| compound | symmetry | case | functional | remark | result |
|---|---|---|---|---|---|
| ordered Hf0.5Zr0.5O2 | Pc | F dopant on an O site neighboring a Ga dopant on a Hf site, polar orthorhombic phase, Hf and Zr in alternate (001) planes, charge 0, on the O site with 2 Hf at 2.04 to 2.13 Å and 1 Zr at 2.17 Å, atom: Ga with 6 O at 1.91 to 2.44 Å and 1 F at 2.42 Å, part of the defect | DFT (r2SCAN) | - | ground-state Bader charge of Ga 1.98 e |
| Si0.5Ge0.5(100)-2×1 with 1 ML of H (one on every dimer atom) | - | O atom (bonded to 2 O) of intact adsorbed O3, coverage 0.82 × 10¹⁴ cm⁻² | HSE06 ΔSCF on r²SCAN+rVV10 geometries | one random arrangement of the alloy; at best metastable, as a reacted form is lower; a bond of the surface opens; less sure, as electrons probably drifted into a level that the hole pulls down | O 1s core ionization energy (relative to the vacuum level of the surface with no adsorbate, calibrated using one experimental peak) 538.61 eV |
| the Σ41 (443)[1-10] symmetric tilt grain boundary in bcc Mo | - | - | RPBE | not checked against measurements | ideal work of separation 3.79 J/m2 |
| single Ru adatom on Ta(110) with 0.25 ML Ag substituted into the top layer | - | - | transition-state theory on PBEsol with r²SCAN+rVV10's prefactor | not checked against measurements; the added element's arrangement is assumed | adatom hop rate per path along the easy diffusion direction at 25 °C 1.7e-13 s⁻¹; adatom hop rate per path along the easy diffusion direction at 100 °C 1.9e-08 s⁻¹; adatom hop rate per path along the easy diffusion direction at 250 °C 0.012 s⁻¹; adatom hop rate per path along the easy diffusion direction at 400 °C 18 s⁻¹ |
| TiN | Fm-3m | Ag migration by the interstitial mechanism | optB86b-vdW on r²SCAN geometries | not checked against measurements | 3D migration barrier 0.57 eV; E_sol of Ag at the highest saddle point (μ_Ag = E_bulk) 12.99 eV |
| two-atom system of uncharged Sb and I in free space | - | lowest-energy electronic solution found, head-on encounter, energy as ECM | scalar-relativistic ωB97M-V | not checked against measurements | closest-approach distance at 1000 eV 0.744 Å; closest-approach distance at 3000 eV 0.534 Å |
| gaseous SiMe2(NC4H8)⁻ | - | singlet, anion of: dimethyl(pyrrolidino)silicon | ωB97X-D3(BJ) | - | center-to-ligand d_min(Si–C) 1.943 Å; longest centre–ligand distance r_max(Si–C) 1.956 Å; Si-N internuclear distance 1.824 Å; C–Si–C valence angle 97 degrees; minimum bond angle θ(C–Si–N) 99 degrees; largest carbon–silicon–nitrogen bond angle 101 degrees |
| second intermediate in the aqueous cleavage of the Ge-Si bond of Ge(SiH3)(OH)2-SiH3 (a cluster model of SiGe) by F⁻ | - | 4 further explicit waters, etchant at 1 mol/L, associative path; at this point: with the bond broken and a new group on the center | ωB97M-V/SMD//B3LYP-D4 | - | Ge-Si Wiberg bond order (bond to the leaving group) 0.03; IAO partial charge of the central Ge 1.35 e; IAO atomic charge on the departing Si atom -0.28 e; Wiberg index of the Ge–F bond just formed 0.60 |
| amorphous Al2O3 with 7.2 OH per nm² | - | GaCl3 adsorbed, 1.11 nm² cell, gas at 10 Pa | transition-state theory on ωB97M-V//r²SCAN+rVV10 | not checked against measurements; includes a surface proton's move; one patch of a glass that a learned potential made; the slab has a lower form | log₁₀ of the equilibrium fractional surface coverage of the undissociated molecule at 250 °C, reactions excluded 0.0 |
| the reaction ScHI2* + H* → ScI2* + H2* on Al/Sc-terminated Al3Sc(111) | - | - | harmonic transition-state theory on RPBE//rev-vdW-DF2 | the saddle is only one stage's, and another may be higher; DFT didn't follow the whole path | log10 of the forward rate constant in s⁻¹ at 200 °C, per site at unit coverages 5.4; log10 of the forward rate constant in s⁻¹ at 300 °C, per site at unit coverages 6.8; log10 of the forward rate constant in s⁻¹ at 400 °C, per site at unit coverages 7.8; log10(k_rev/s⁻¹) at 300 °C, per site at unit coverages 9.8 |
| two-atom system of uncharged Re and Hg in free space | - | lowest electronic state found, classical scattering, repulsive part of the potential, vs. center-of-mass energy | scalar-relativistic ωB97M-V | not checked against measurements | momentum-transfer cross section at 100 eV 5.81 Å²; momentum-transfer cross section at 300 eV 3.80 Å²; momentum-transfer cross section at 1000 eV 2.27 Å²; momentum-transfer cross section at 3000 eV 1.33 Å² |
| pristine W(110) | - | (cyclopentadienyl)tris(dimethylamido)hafnium adsorbed on a full inhibitor layer of ethanol (bound by EtOH → C2H5O* + ½ H2; 6.7 per nm²), less one molecule per cell,, 1.48 nm² periodic slab, gas held at 10 Pa | transition-state theory on optB88-vdW//r²SCAN+rVV10 | not checked against measurements; its electronic state is in doubt; the reference layer relaxed to a lower form; with estimated vibrations | log₁₀ of the equilibrium fractional surface coverage of the undissociated molecule at 250 °C, reactions excluded -6.6 |
| Sn-doped 4H-SiC (P6₃mc, 1.3×10²¹ cm⁻³, 2.78% of Si sites substituted) | - | r2SCAN cell dimensions of the dopant-free crystal, periodic neutral dopants, h site 4-fold coordinated by C, local point group 3m, spin-orbit effects excluded | HSE06 on r²SCAN geometries | not checked against measurements; another form is close in energy, and other methods may prefer it | shift of the lowest split CBM level upon doping 0.001 eV; spectral weight of the lowest level of the split conduction band edge 90 %; doping-induced shift of the second-lowest level of the split conduction band edge 0.167 eV; fraction of conduction-band-edge spectral weight in the second lowest of the split levels 8 % |
| In-Ga-Zn oxide (amorphous, 2:3:1 metal atomic ratio) | - | In atom (bonded to 6 O; 3.57 Å from the defect) at an O vacancy holding one H (charge +1; as H on metal; the missing O was bonded to 1 In and 2 Ga; nearest metals Ga at 2.0 Å, In at 2.0 Å, Ga at 2.4 Å, Ga at 3.5 Å and Zn at 3.5 Å) | LAK on r²SCAN geometries | such values missed their lab check, which had only other elements; a learned potential made the glass; the sign means little, as η is near 1 | ¹¹⁵In nuclear quadrupole coupling constant (C_Q) -113 MHz |
| hydroxylated α-cristobalite SiO2(101) (single silanols, 4.9 OH/nm²) | - | Al atom (in C6H19AlN3; bonded to 3 N, and to O of the surface) of reacted Al(NMe2)3 (turned into C6H19AlN3 (with H from the slab, on O)), coverage 0.61 × 10¹⁴ cm⁻² | r²SCAN ΔSCF on r²SCAN+rVV10 geometries | not checked against measurements; other products may be lower | core-level Al 2p3/2 binding-energy shift (relative to Al bonded to 3 N in gaseous Al(NMe2)3) 0.38 eV; initial-state part of the Al 2p3/2 shift (relative to Al bonded to 3 N in gaseous Al(NMe2)3) 0.84 eV; final-state (screening) part of the Al 2p3/2 shift (relative to Al bonded to 3 N in gaseous Al(NMe2)3) -0.46 eV |
| gas-phase ion-pair formation e⁻ + ZrCl3(Me-amd) → ZrCl3⁺ + Me-amd⁻ + e⁻ | - | Me-amd: N,N'-dimethylacetamidinato | r²SCAN-D4//ωB97X-D3(BJ) | not checked against measurements | minimum energy thermochemically required for the reaction at 0 K 10.74 eV |
| amorphous Ga-Zn oxide (Ga:Zn = 5:1) | - | O vacancy holding two H (charge +1; as unbonded H and H on metal; the missing O was bonded to 3 Ga; nearest metals Ga at 1.7 Å, Ga at 2.1 Å, Ga at 2.5 Å, Ga at 3.0 Å and Ga at 3.4 Å) | LAK on r²SCAN geometries | not checked against measurements; a learned potential made the glass; this form is never the stable one in HSE06 | In, Ga and H hyperfine-induced ESR width (SD of the full spectrum about its centre) 23.4 mT; standard deviation σ of the entire In, Ga and H hyperfine pattern in ESR after removing the nucleus with the largest contribution 4.9 mT; spin delocalization (participation ratio, fraction of the ~170-atom cell) 0.018 |
| the aqueous cleavage of the Si-O bond of Si(OH)2-O in the ring Si(OH)2O(Si(OH)2O)3 (a cluster model of SiO2) by HF2⁻ | - | 3 further explicit waters, etchant at 1 mol/L, associative path | PBE0-D3(BJ)/SMD//B3LYP-D4 | this method missed its lab check | activation free energy at 25 °C (largest rise from the reactants or any earlier minimum) 54.7 kJ/mol; log10 of the Eyring rate constant per bond (s⁻¹) at 25 °C and 1 M etchant 3.2 |
| 4H-silicon carbide | - | Ge dopant on a Si site neighboring a vacant C site, 4H polytype, charge -1, spin 1/2, on the hexagonal site of C and the hexagonal site of Si, about C1 symmetry, nucleus: Si with 3 C at 1.89 to 2.00 Å and 1 Si at 2.56 Å, 3.07 Å from the atom with the most spin | PBEsol on HSE06 geometries | - | Voronoi spin population of the atom 0.074 electrons |
| the gas-phase dissociative electron attachment e⁻ + SiH3(NH2) → SiH3⁻ + NH2 | - | - | r²SCAN-D4//ωB97X-D3(BJ) | not checked against measurements | minimum energy thermochemically required for the reaction at 0 K 2.78 eV |
| gaseous InH3(AsH3) | - | name: (arsine)trihydridoindium | ωB97X-D3(BJ) | - | centre-to-ligand In–H distance 1.727 Å; In-As internuclear distance 2.801 Å; angle subtended at In by As and H 96 degrees; H–In–H valence angle 119 degrees |
| indium-doped wurtzite AlN (16.7% of cation sites) | - | (0001) film, +1% epitaxial strain, one Al40In8N48 SQS supercell | r²SCAN+rVV10 | this method missed its lab check | high-frequency relative permittivity ε∞ perpendicular to c 4.62; high-frequency relative permittivity ε∞ along c 4.80 |
| m-phase HfO2 (P21/c), uncompensated V_O site fraction 3.12% | - | Hf32O62 supercell, zero stress | DFT (PBEsol) | not checked against measurements | ⟨ε^S⟩, static relative permittivity 18.6; tr(ε∞)/3 5.49; lowest eigenvalue of the clamped static dielectric tensor 15.2; intermediate principal static κ at fixed strain 19.3; maximum principal static dielectric constant, strain-clamped 21.3 |
| gaseous WCl2Br3⁺ | - | cation of: tribromodichlorotungsten | ωB97M-V//ωB97X-D3(BJ) | - | spin degeneracy of the electronic ground state 1 |
| Cl-loss channel forming LaO⁻ in DEA to gaseous LaOCl | - | - | r²SCAN-D4//ωB97X-D3(BJ) | not checked against measurements | minimum energy thermochemically required for the reaction at 0 K 4.19 eV |
| InGaZnO4 | P2/m | Hf on In's site next to Mg on Zn's site, Ga and Zn ordered in rows, charge +1, on the In site with 6 O at 2.17 to 2.23 Å | DFT (r2SCAN) | such values missed their lab check, which had only other elements | initial-state Zn 2p BE shift vs. pristine bulk (one atom, 2.9 Å from defect center) 0.36 eV; initial-state Ga 2p BE shift vs. pristine bulk (one atom, 2.9 Å from defect center) 0.33 eV; initial-state Ga 2p BE shift vs. pristine bulk (one atom, 4.1 Å from defect center) 0.60 eV; initial-state Ga 2p BE shift vs. pristine bulk (one atom, 4.5 Å from defect center) 0.38 eV; initial-state Zn 2p BE shift vs. pristine bulk (one atom, 4.6 Å from defect center) 0.37 eV; initial-state Zn 2p BE shift vs. pristine bulk (one atom, 5.2 Å from defect center) 0.38 eV |
| intermediate in the aqueous cleavage of the Si-Si bond of Si(SiH3)(OH)2-SiH3 (a cluster model of silicon) by water (helped by HF) | - | 3 further explicit waters, etchant at 1 mol/L, direct path with no adduct; at this point: with the bond broken and a new group on the center | B3LYP-D4/C-PCM | - | Si–Si_LG distance (LG: leaving group) 4.294 Å |
| (010) 180° domain wall in orthorhombic Pca21 Hf0.964La0.018Ta0.018O2 | - | tetragonal pattern flipped at the wall, polar layers unshifted, local structure as in the Pbca phase, one random solid-solution snapshot, N = 168 sites | HSE06 on r²SCAN+rVV10 geometries | not checked against measurements | σDW -8 mJ/m² |
| removal of NH2 from gaseous SiF2(NH2)2 to leave SiF2(NH2) | - | - | r²SCAN-D4//ωB97X-D3(BJ) | not checked against measurements | bond dissociation energy (BDE) at 0 K 4.72 eV |
| CrB-type VB | Cmcm | axes c < a < b | r²SCAN + Boltzmann transport with electron-phonon scattering | this method missed its lab check on Hall coefficients for a constant mean free path | ordinary RH at 295 K (H ∥ a, low-field limit, negative if electron-like) -7.39 ×10⁻¹⁰ m³/C; low-field Hall coefficient R0 for H ∥ b at T = 295 K -2.09 ×10⁻¹⁰ m³/C; low-field ordinary Hall coefficient RH at 295 K for B ∥ c -9.34 ×10⁻¹⁰ m³/C; orientation-averaged normal Hall coefficient at 295 K (low field, negative for n-type conduction) -6.27 ×10⁻¹⁰ m³/C; phonon-limited μH at 295 K (from directional averages) 64 cm2/V·s |
| wz-AlN:Ca,Ta with 16.7% Ca and 8.33% Ta as percentages of all cation sites | - | zero stress, one Al36Ca8Ta4N48 special quasirandom structure (SQS) | r²SCAN+rVV10 | - | cell volume per cation 23.30 Å^3; ratio of the c to the a lattice parameter 1.577; u_avg (wurtzite internal parameter) 0.3856 |
| pristine (101) face of TiO2 in the anatase structure | - | ordered monolayer of the phosphonic acid C8H19O3P (R-PO(OH)2 → RPO3H* + H*, R = octyl, H* on a surface anion), 2.58 molecules/nm², 1 per cell | BEEF-vdW on rev-vdW-DF2 geometries | this kind of calculation missed its lab check; such changes were mostly too negative | vacuum level shift ΔE_vac on coating, excluding band bending -1.29 eV |